Formula	Space group	Case	Theory	Calculated energy band gap [eV]
AlIn₄P₄Sb	Cm	(112̄0) face, t_film = 6.3 Å	HSE06 hybrid DFT	1.0